Simulation summary

AM05 predicts that Ge3C in P21/m has a theoretical energy gap of 0.00 eV.

hybrid DFT (HSE06) gives ScGe2SbSe5 in P3m1, trigonal a theoretical energy gap of 0.95 eV.